{"compound": "BrCl5MnRb2", "space_group": "I4mm", "method": "PBEsol+U", "magnetic moment per atom [μB per atom]": 0.33}
{"compound": "AlO3Ti", "space_group": "R-3", "system": "on the lattice of TiRuO3", "method": "DFT (r2SCAN)", "magnetic moment per atom [μB per atom]": 0.20}
{"compound": "AuFe2Zn", "space_group": "P4/mmm", "method": "DFT (LDA)", "magnetic moment per atom [μB per atom]": 1.27}
{"compound": "CuFePd2", "space_group": "P4/mmm", "system": "-0.75% uniaxial strain along [001]", "method": "HISS", "remark": "doubtful: it relaxed to a cell whose proportions differ from the given one's by over 8%", "magnetic moment per atom [μB per atom]": 0.95}
{"compound": "Cu2Sb-type manganese aluminum germanide", "space_group": "P4/nmm", "system": "-2% uniaxial strain along [001]", "experiment": "unstrained MnAlGe (Cu2Sb type, P4/nmm): saturation moment per atom 0.567 μB (spontaneous moment)", "method": "DFT-PBEsol", "magnetic moment per atom [μB per atom]": 0.56}
{"compound": "Hf3RuCN3", "space_group": "Pm-3m", "system": "on the lattice of Hf3ZrCN3", "method": "WC", "magnetic moment per atom [μB per atom]": 0.00}
{"compound": "Li2MnSe4Sn", "space_group": "I-4", "system": "+1.5% biaxial strain in the (001) plane", "method": "SCAN", "magnetic moment per atom [μB per atom]": 0.00}
{"compound": "MoSn2Se6", "space_group": "C2/m", "method": "r2SCAN+rVV10", "magnetic moment per atom [μB per atom]": 0.22}
{"compound": "CrFeW2", "space_group": "Fm-3m", "method": "hybrid DFT (HSE06)", "magnetic moment per atom [μB per atom]": 0.58}
{"compound": "MnCo4Pd", "space_group": "P2/m", "method": "r2SCAN+rVV10", "magnetic moment per atom [μB per atom]": 1.92}
{"compound": "NbVFe", "space_group": "Imma", "system": "+2.4% biaxial strain in the (010) plane, other dimensions held", "method": "DFT-PBEsol", "magnetic moment per atom [μB per atom]": 0.26}
{"compound": "NiO (nickel(II) oxide)", "space_group": "R-3m", "system": "-2.25% uniaxial strain along [11-20]", "method": "DFT (LDA)", "magnetic moment per atom [μB per atom]": 0.00}